Computed values

* Al3Sc (Pm-3m), free-standing 0.94 nm thick (111) film, 4 atomic layers: DFT (r2SCAN) g(EF), electronic density of states per atom at the Fermi level 0.558 states/(eV atom)
* otherwise clean silicon (001)-(2×1) surface, reaction H* + H* → H2(g) (recombinative desorption) at neighbouring atoms of two dimers in one row (Si-H and Sn-H), lateral cell area of 2.36 nm²: RPBE//r²SCAN+rVV10 (remark: r2SCAN+rVV10 missed its lab check on barriers; a state with two lone dangling bonds may have a lower, spin-polarized form) E_act 1.19 eV, activation energy of the reverse reaction starting from the adsorbed products 0.43 eV